Calculated properties

| Formula | Case | Functional | Remark | Result |
|---|---|---|---|---|
| Si3Ge (space group P-4m2) with substitutional P occupying 0.694% of the Si sublattice (2.5×10²⁰ atoms/cm³) | ordered alloy, periodic array of neutral dopants, site beside 4 Si, at the undoped r2SCAN lattice, site symmetry -42m, no spin-orbit coupling | LAK on r2SCAN geometries | the same calculation in HSE06 missed its lab check; another form is close in energy, and other methods may prefer it | optical effective mass of the undoped host in the rigid-band approximation at the same electron concentration 0.450 mₑ; unscreened free-carrier plasma energy from rigid filling of the undoped host's conduction bands to the same electron concentration 0.877 eV |
| diamond-structure Si (Fd-3m) in which Ga replaces 0.781% of the atoms (N_Ga = 3.9×10²⁰ cm⁻³) | neutral dopants arranged periodically, fixed undoped r2SCAN cell, without spin-orbit interaction | TASK on r2SCAN geometries | the same calculation in HSE06 missed its lab check | rigid-band optical mass of the undoped host at the same hole density 0.313 mₑ; unscreened plasma frequency ħω_p (rigid-band model of the undoped host, same hole density) 1.31 eV |
| Mo-site-doped 2H-MoTe2 (P63/mmc) with an atomic ratio Ta/(Mo + Ta) of 3.12% (4.1×10²⁰ cm⁻³) | bulk layered compound, periodic impurities in the neutral charge state, lattice vectors from r2SCAN+rVV10 before doping, SOC off | r2SCAN on r2SCAN+rVV10 geometries | the same calculation in HSE06 missed its lab check | rigid-band optical mass of the undoped host at the same hole density 1.33 mₑ; unscreened plasma frequency ħω_p (rigid-band model of the undoped host, same hole density) 0.649 eV |
| SiGe (space group F-43m) doped with B to 1.5×10²¹ cm⁻³ (6.25% substitution of Si) | ordered alloy, neutral dopants in a periodic supercell, undoped r2SCAN lattice parameters, without SOC | DFT (r2SCAN) | the same calculation in HSE06 missed its lab check | rigid-band optical mass of the undoped host at the same hole density 0.347 mₑ; unscreened plasma frequency ħω_p (rigid-band model of the undoped host, same hole density) 2.41 eV |
| SiGe:In (F-43m, N_In = 2.2×10²⁰ cm⁻³, 0.926% of Si sites) | ordered alloy, neutral dopants in a periodic supercell, undoped r2SCAN lattice parameters, without SOC | LAK on r2SCAN geometries | the same calculation in HSE06 missed its lab check | rigid-band optical mass of the undoped host at the same hole density 0.304 mₑ; unscreened plasma frequency ħω_p (rigid-band model of the undoped host, same hole density) 0.991 eV |
| 3C-SiC (F-43m) with Al on 3.12% of the Si sites (1.5×10²¹ cm⁻³) | periodic array of neutral dopants, at the undoped r2SCAN lattice, no spin-orbit coupling | TASK on r2SCAN geometries | the same calculation in HSE06 missed its lab check | rigid-band optical mass of the undoped host at the same hole density 0.675 mₑ; unscreened plasma frequency ħω_p (rigid-band model of the undoped host, same hole density) 1.76 eV |
| W-site-doped 2H-WSe2 (P63/mmc) with an atomic ratio Nb/(W + Nb) of 3.12% (5.0×10²⁰ cm⁻³) | bulk layered compound, periodic impurities in the neutral charge state, lattice vectors from r2SCAN+rVV10 before doping, SOC off | TASK on r2SCAN+rVV10 geometries | the same calculation in HSE06 missed its lab check; the sampled k-points may miss some valleys | m*h,opt of the undoped host at matched carrier density with jellium compensation 0.837 mₑ; bare plasma frequency ωp of the pristine host at equal hole density in a uniform neutralising background 0.911 eV |
| Si3Ge (P-4m2) with Al on 2.08% of the Si sites (7.5×10²⁰ cm⁻³) | ordered alloy, periodic array of neutral dopants, site beside 2 Si and 2 Ge, at the undoped r2SCAN lattice, site symmetry mm2, no spin-orbit coupling | LAK on r2SCAN geometries | the same calculation in HSE06 missed its lab check; another form is close in energy, and other methods may prefer it | rigid-band optical mass of the undoped host at the same hole density 0.359 mₑ; unscreened plasma frequency ħω_p (rigid-band model of the undoped host, same hole density) 1.70 eV |
| SiGe:In (F-43m, N_In = 3.7×10²⁰ cm⁻³, 1.56% of Ge sites) | ordered alloy, neutral dopants in a periodic supercell, undoped r2SCAN lattice parameters, without SOC | TASK on r2SCAN geometries | the same calculation in HSE06 missed its lab check | rigid-band optical mass of the undoped host at the same hole density 0.273 mₑ; unscreened plasma frequency ħω_p (rigid-band model of the undoped host, same hole density) 1.36 eV |
| bromine-doped 2H-WS2 (P63/mmc) at a doping concentration of 2.3×10²¹ cm⁻³ (6.25% of S sites) | bulk layered compound, periodic impurities in the neutral charge state, lattice vectors from r2SCAN+rVV10 before doping, SOC off | LAK on r2SCAN+rVV10 geometries | the same calculation in HSE06 missed its lab check; the sampled k-points may miss some valleys | optical effective mass of the undoped host with the same number of electrons added in a jellium background 0.643 mₑ; unscreened plasma frequency of the undoped host with the same number of electrons in a jellium background 2.22 eV |
| bromine-doped 2H-MoS2 (P63/mmc) at a doping concentration of 2.3×10²¹ cm⁻³ (6.25% of S sites) | bulk layered compound, periodic impurities in the neutral charge state, lattice vectors from r2SCAN+rVV10 before doping, SOC off | HSE06 on r2SCAN+rVV10 geometries | this method missed its lab check | optical effective mass of the undoped host in the rigid-band approximation at the same electron concentration 0.759 mₑ; unscreened free-carrier plasma energy from rigid filling of the undoped host's conduction bands to the same electron concentration 2.05 eV |
| Mo-site-doped 2H-MoSe2 (P63/mmc) with an atomic ratio Re/(Mo + Re) of 3.12% (5.0×10²⁰ cm⁻³) | bulk layered compound, periodic impurities in the neutral charge state, lattice vectors from r2SCAN+rVV10 before doping, SOC off | LAK on r2SCAN+rVV10 geometries | the same calculation in HSE06 missed its lab check; the sampled k-points may miss some valleys | optical effective mass of the undoped host with the same number of electrons added in a jellium background 0.667 mₑ; unscreened plasma frequency of the undoped host with the same number of electrons in a jellium background 1.02 eV |
| SiGe (space group F-43m) doped with Bi to 1.5×10²¹ cm⁻³ (6.25% substitution of Si) | ordered alloy, neutral dopants in a periodic supercell, undoped r2SCAN lattice parameters, without SOC | TASK on r2SCAN geometries | the same calculation in HSE06 missed its lab check; the sampled k-points may miss some valleys | optical effective mass of the undoped host with the same number of electrons added in a jellium background 0.380 mₑ; unscreened plasma frequency of the undoped host with the same number of electrons in a jellium background 2.31 eV |
| Se-site-doped 2H-WSe2 (P63/mmc) with an atomic ratio As/(Se + As) of 1% (3.2×10²⁰ cm⁻³) | bulk layered compound, periodic impurities in the neutral charge state, lattice vectors from r2SCAN+rVV10 before doping, SOC off | r2SCAN on r2SCAN+rVV10 geometries | the same calculation in HSE06 missed its lab check; the sampled k-points may miss some valleys | m*h,opt of the undoped host at matched carrier density with jellium compensation 0.858 mₑ; bare plasma frequency ωp of the pristine host at equal hole density in a uniform neutralising background 0.720 eV |
| SiGe:Sb (F-43m, N_Sb = 7.3×10²⁰ cm⁻³, 3.12% of Si sites) | ordered alloy, neutral dopants in a periodic supercell, undoped r2SCAN lattice parameters, without SOC | DFT (r2SCAN) | the same calculation in HSE06 missed its lab check | optical effective mass of the undoped host in the rigid-band approximation at the same electron concentration 0.370 mₑ; unscreened free-carrier plasma energy from rigid filling of the undoped host's conduction bands to the same electron concentration 1.65 eV |
| Se-site-doped 2H-WSe2 (P63/mmc) with an atomic ratio P/(Se + P) of 1.56% (5.0×10²⁰ cm⁻³) | bulk layered compound, periodic impurities in the neutral charge state, lattice vectors from r2SCAN+rVV10 before doping, SOC off | LAK on r2SCAN+rVV10 geometries | the same calculation in HSE06 missed its lab check; the sampled k-points may miss some valleys | m*h,opt of the undoped host at matched carrier density with jellium compensation 0.838 mₑ; bare plasma frequency ωp of the pristine host at equal hole density in a uniform neutralising background 0.910 eV |
| P-4m2 phase of Si3Ge in which tellurium substitutes for 4.17% of the silicon atoms (1.5×10²¹ dopants per cm³) | ordered alloy, periodic array of neutral dopants, site beside 2 Si and 2 Ge, at the undoped r2SCAN lattice, site symmetry mm2, no spin-orbit coupling | LAK on r2SCAN geometries | the same calculation in HSE06 missed its lab check; another form is close in energy, and other methods may prefer it; the sampled k-points may miss some valleys | optical effective mass of the undoped host with the same number of electrons added in a jellium background 0.468 mₑ; unscreened plasma frequency of the undoped host with the same number of electrons in a jellium background 2.98 eV |
| SiGe:Ga (F-43m, N_Ga = 7.3×10²⁰ cm⁻³, 3.12% of Ge sites) | ordered alloy, neutral dopants in a periodic supercell, undoped r2SCAN lattice parameters, without SOC | TASK on r2SCAN geometries | the same calculation in HSE06 missed its lab check | rigid-band optical mass of the undoped host at the same hole density 0.293 mₑ; unscreened plasma frequency ħω_p (rigid-band model of the undoped host, same hole density) 1.86 eV |
| W-site-doped 2H-WSe2 (P63/mmc) with an atomic ratio Nb/(W + Nb) of 4.17% (6.7×10²⁰ cm⁻³) | bulk layered compound, periodic impurities in the neutral charge state, lattice vectors from r2SCAN+rVV10 before doping, SOC off | HSE06 on r2SCAN+rVV10 geometries | this method missed its lab check; the sampled k-points may miss some valleys | m*h,opt of the undoped host at matched carrier density with jellium compensation 0.757 mₑ; bare plasma frequency ωp of the pristine host at equal hole density in a uniform neutralising background 1.11 eV |
| diamond-structure Si (Fd-3m) in which Sb replaces 0.463% of the atoms (N_Sb = 2.3×10²⁰ cm⁻³) | neutral dopants arranged periodically, fixed undoped r2SCAN cell, without spin-orbit interaction | DFT (r2SCAN) | the same calculation in HSE06 missed its lab check | optical effective mass of the undoped host in the rigid-band approximation at the same electron concentration 0.308 mₑ; unscreened free-carrier plasma energy from rigid filling of the undoped host's conduction bands to the same electron concentration 1.01 eV |
| B-substituted Si3Ge (P-4m2, 6.25% of Ge atoms replaced, dopant density 7.5×10²⁰ cm⁻³) | ordered alloy, neutral dopants in a periodic supercell, undoped r2SCAN lattice parameters, without SOC | HSE06 on r2SCAN geometries | this method missed its lab check | rigid-band optical mass of the undoped host at the same hole density 0.348 mₑ; unscreened plasma frequency ħω_p (rigid-band model of the undoped host, same hole density) 1.73 eV |
| SiGe (space group F-43m) doped with Tl to 1.5×10²¹ cm⁻³ (6.25% substitution of Si) | ordered alloy, neutral dopants in a periodic supercell, undoped r2SCAN lattice parameters, without SOC | DFT (r2SCAN) | the same calculation in HSE06 missed its lab check | rigid-band optical mass of the undoped host at the same hole density 0.347 mₑ; unscreened plasma frequency ħω_p (rigid-band model of the undoped host, same hole density) 2.41 eV |
| 1.3×10²¹ cm⁻³ P-doped SiC (polytype 4H, P63mc, C-site dopant fraction 2.78%) | periodically repeated neutral dopants, h site coordinated by 4 Si, r2SCAN lattice constants of the pristine host, site symmetry 3m, no SOC | TASK on r2SCAN geometries | the same calculation in HSE06 missed its lab check; another form is close in energy, and other methods may prefer it | optical effective mass of the undoped host in the rigid-band approximation at the same electron concentration 0.428 mₑ; unscreened free-carrier plasma energy from rigid filling of the undoped host's conduction bands to the same electron concentration 2.08 eV |
| W-site-doped 2H-WS2 (P63/mmc) with an atomic ratio Nb/(W + Nb) of 4.17% (7.7×10²⁰ cm⁻³) | bulk layered compound, periodic impurities in the neutral charge state, lattice vectors from r2SCAN+rVV10 before doping, SOC off | HSE06 on r2SCAN+rVV10 geometries | this method missed its lab check | rigid-band optical mass of the undoped host at the same hole density 0.740 mₑ; unscreened plasma frequency ħω_p (rigid-band model of the undoped host, same hole density) 1.19 eV |